Formula	Case	Method	Remark	Result
hydroxylated α-Al2O3(1-102) substrate with 4.1 × 10¹⁴ terminal and 4.1 × 10¹⁴ bridging OH groups per cm²	surface Al atom (bonded to 5 O, and to Cl of the adsorbate; 1.6 Å below the adsorbate-free surface's top heavy atom) beside reacted SiMe3Cl (split into C3H9Si (on O) and Cl (on Al)), surface coverage 0.82 nm⁻²	r2SCAN ΔSCF on r2SCAN+rVV10 geometries	its lab check passed, but had no case like this; its calibration, in a metal, may not carry over; other products may be lower	Al 2p3/2 core-level binding energy (CLBE, from the surface's pre-adsorption vacuum level, aligned to one measured peak) 79.21 eV
bare AlN(10-10)	surface Al atom (bonded to 3 N, and to O of the adsorbate; level with the adsorbate-free surface's top heavy atom; Al-N 1.83 to 1.94 Å, Al-adsorbate O 1.90 Å) beside intact adsorbed CoCp(CO)2, coverage 1.08 per nm²	HSE06 ΔSCF on r2SCAN+rVV10 geometries	its lab check passed, but had no case like this; its calibration, in a metal, may not carry over	Al 2p3/2 core-level binding energy (CLBE, from the surface's pre-adsorption vacuum level, aligned to one measured peak) 78.80 eV
clean Al(111) surface	surface Al atom (bonded to 9 Al, and to W of the adsorbate; level with the adsorbate-free surface's top heavy atom; one of 2 alike) beside the adsorbed product of the step WCl5 → WCl4* + Cl*, surface coverage 0.91 nm⁻²	RPBE ΔSCF on r2SCAN+rVV10 geometries	its lab check passed, but had no case like this; the product may have lower forms	Al 2p3/2 core-level binding energy relative to E_F (calibrated against one experimental peak) 72.51 eV; Al 2p3/2 BE shift from the substrate signal -0.14 eV
amorphous SiO2 with 4.1 OH groups/nm²	Al atom (bonded to 3 O of the surface) of the adsorbed product of the step O-H* + (O)2AlMe* → (O)3Al* + CH4 (earlier: AlMe3 monomer binds at O-H and loses Me as CH4, then the grafted group loses Me as CH4 to another O-H), surface coverage 0.69 nm⁻²	PBEsol ΔSCF on r2SCAN+rVV10 geometries	its lab check passed, but had no case like this; one small patch, and a learned potential made the glass; the surface is metastable, as it has a lower form; its calibration, in a metal, may not carry over; the product may have lower forms	Al 2p3/2 core-level binding energy (CLBE, from the surface's pre-adsorption vacuum level, aligned to one measured peak) 81.49 eV
O-terminated TiN(111) (1 ML of O on the sites of the next N layer, with H on one third of the O atoms)	Al atom (in C2H6Al; bonded to 2 C, and to 2 O of the surface) of the adsorbed product of the step O-H* + AlMe3 → O-AlMe2* + CH4, surface coverage 1.08 nm⁻²	r2SCAN ΔSCF on r2SCAN+rVV10 geometries	its lab check passed, but had no case like this; an idealized termination; its calibration, in a metal, may not carry over; the product may have lower forms	Al 2p3/2 core-level binding energy relative to E_F (calibrated against one experimental peak) 73.70 eV
pristine MgO (100) facet	Al atom (bonded to 3 C, and to O of the surface) of intact adsorbed AlEt3, surface coverage 0.71 nm⁻²	HSE06 ΔSCF on r2SCAN+rVV10 geometries	its lab check passed, but had no case like this; its calibration, in a metal, may not carry over	Al 2p3/2 core-level binding energy (CLBE, from the surface's pre-adsorption vacuum level, aligned to one measured peak) 76.50 eV
β-Si3N4(0001) termination carrying 6.0 OH + 6.0 NH per nm²	Al atom (bonded to 3 C, and to O of the surface) of intact adsorbed AlMe3, surface coverage 0.67 nm⁻²	PBEsol ΔSCF on r2SCAN+rVV10 geometries	its lab check passed, but had no case like this; the surface is metastable, as it has a lower form; its calibration, in a metal, may not carry over	Al 2p3/2 core-level binding energy (CLBE, from the surface's pre-adsorption vacuum level, aligned to one measured peak) 77.80 eV
p(2×2) asymmetric-dimer reconstruction of clean Ge(100)	Al atom (bonded to 2 C and Cl, and to Ge of the surface) of intact adsorbed AlMe2Cl, surface coverage 0.78 nm⁻²	HSE06 ΔSCF on r2SCAN+rVV10 geometries	its lab check passed, but had no case like this; its calibration, in a metal, may not carry over; at best metastable, as a reacted form is lower	Al 2p3/2 core-level binding energy (CLBE, from the surface's pre-adsorption vacuum level, aligned to one measured peak) 77.60 eV
Ir(111) with one fcc-bound O atom per four top-layer Ir atoms (2×2 periodicity)	Al atom (bonded to C and 2 Cl, and to O of the surface) of intact adsorbed AlMeCl2, surface coverage 0.98 nm⁻²	RPBE ΔSCF on r2SCAN+rVV10 geometries	its lab check passed, but had no case like this; its calibration, in a metal, may not carry over; at best metastable, as a reacted form is lower	Al 2p3/2 core-level binding energy relative to E_F (calibrated against one experimental peak) 73.43 eV
clean (010) surface of β-Ga2O3	Al atom (in C4H10AlO; bonded to C and O, and to 3 O of the surface) of reacted AlMe2(OiPr) (split into C4H10AlO (on Ga and O) and CH3 (on Ga)), surface coverage 0.73 nm⁻²	PBEsol ΔSCF on r2SCAN+rVV10 geometries	its lab check passed, but had no case like this; the surface is metastable, as it has a lower form; its calibration, in a metal, may not carry over; other products may be lower	Al 2p3/2 core-level binding energy (CLBE, from the surface's pre-adsorption vacuum level, aligned to one measured peak) 78.92 eV
Br-covered Si(100)-p(2×1) with all dimers doubly occupied (one Br per dimer Si)	Al atom (in CH3AlCl; bonded to C and Cl, and to Br of the surface) of reacted AlMe2Cl (split into CH3AlBrCl (with Br from the slab, with no bond to the surface) and CH3 (on Si)), surface coverage 0.85 nm⁻²	PBEsol ΔSCF on r2SCAN+rVV10 geometries	its lab check passed, but had no case like this; its calibration, in a metal, may not carry over; other products may be lower	Al 2p3/2 core-level binding energy (CLBE, from the surface's pre-adsorption vacuum level, aligned to one measured peak) 79.35 eV
clean W(110) surface	Al atom (bonded to O and 2 C, and to 2 W of the surface) of intact adsorbed AlMe2(OiPr), surface coverage 0.88 nm⁻²	PBEsol ΔSCF on r2SCAN+rVV10 geometries	its lab check passed, but had no case like this; its calibration, in a metal, may not carry over; at best metastable, as a reacted form is lower	Al 2p3/2 core-level binding energy relative to E_F (calibrated against one experimental peak) 72.71 eV